Task: estimate the HISS result for Pt3La2Ca (space group P4/mmm).
Answer: electronic density of states near the Fermi level (within about 0.4 eV) 0.409 states/eV per atom

Q: What does HISS give for Ag4CuAu3P4 (space group I-42m)?
A: The electronic density of states near the Fermi level (within about 0.4 eV) is 0.284 states/eV per atom.

Task: estimate the GAM result for Mo3TiS5Te3 (space group P3m1).
Answer: electronic density of states near the Fermi level (within about 0.4 eV) 0.327 states/eV per atom

Q: What does vdW-DF3-opt2 give for ZnW2O4 (space group Fd-3m) (-2.25% biaxial strain in the (111) plane, other dimensions held)?
A: The electronic density of states near the Fermi level (within about 0.4 eV) is 0.368 states/eV per atom.

Task: estimate the vdW-DF-cx result for CrC4 (space group Pnnm) (on the lattice of CrB4).
Answer: electronic density of states near the Fermi level (within about 0.4 eV) 0.397 states/eV per atom

Task: estimate the GAM result for PdFe2NbTi2 (space group I4/mmm).
Answer: electronic density of states near the Fermi level (within about 0.4 eV) 0.908 states/eV per atom

Task: estimate the hybrid DFT (HSE06) result for ZnPt3Nb2 (space group P4/mmm).
Answer: electronic density of states near the Fermi level (within about 0.4 eV) 0.333 states/eV per atom

Task: estimate the r2SCAN+SOC result for Sn4Cd3ZnBa4 (space group Imm2).
Answer: electronic density of states near the Fermi level (within about 0.4 eV) 0.278 states/eV per atom